First-principles data

Within band alignment in G0W0 (on r²SCAN's bands), the Cs2HfI4Br2 (101) surface (P42/mnm, no. 136) (remark: about 0.4 eV less on a face of like energy) is found to have a height of the G0W0 conduction band minimum above the proton reduction level at pH 7 of 1.19 eV and a limiting driving force for water splitting at pH 7 on the most stable surface (G0W0) of 1.19 eV. The (111) surface of KNa3Ga4Te8 (P21) (against: water) was studied in band alignment in G0W0 (on r²SCAN's bands) (remark: from the mean of two faces 1.1 eV apart; about 0.5 eV less on a face of like energy), where its height of the G0W0 conduction band minimum above the proton reduction level at pH 7 equals 0.74 eV and its limiting driving force for water splitting at pH 7 on the most stable surface (G0W0) equals 0.74 eV. the Ba2Ge5N8 (010) surface (Pmn21, no. 31) (against: water) was studied in band alignment in G0W0 (on r²SCAN's bands) (remark: about 1.1 eV less on a face of like energy), where its height of the G0W0 conduction band minimum above the proton reduction level at pH 7 equals 2.72 eV. Within band alignment in G0W0 (on r²SCAN's bands), the Rb2HfSI4 (110) surface (P4/mmm, no. 123) (against: water) (remark: from the mean of two faces 0.8 eV apart; about 1.2 eV more on a face of like energy; a learned potential puts a cut that couldn't be used 0.06 J/m² lower) is found to have a height of the G0W0 conduction band minimum above the proton reduction level at pH 7 of 0.42 eV. Within band alignment in G0W0 (on r²SCAN's bands), the Sr4Bi2ScInO12 (001) surface (P-1, no. 2) (against: water) (remark: from the mean of two faces 1.7 eV apart; about 1.5 eV less on a face of like energy; a learned potential puts a cut that couldn't be used 0.10 J/m² lower) is found to have a height of the G0W0 conduction band minimum above the proton reduction level at pH 7 of 0.95 eV and a limiting driving force for water splitting at pH 7 on the most stable surface (G0W0) of 0.95 eV. the MgAl2Te4 (100) surface (I-4, no. 82) (against: water) was studied in band alignment in G0W0 (on r²SCAN's bands) (remark: about 0.4 eV more on a face of like energy), where its height of the G0W0 conduction band minimum above the proton reduction level at pH 7 equals 0.18 eV and its limiting driving force for water splitting at pH 7 on the most stable surface (G0W0) equals 0.18 eV. The (100) surface of Ba2BiScO6 (Fm-3m) (against: water) was studied in band alignment in G0W0 (on r²SCAN's bands) (remark: from the mean of two faces 1.6 eV apart; about 1.2 eV less on a face of like energy), where its height of the G0W0 conduction band minimum above the proton reduction level at pH 7 equals 1.82 eV.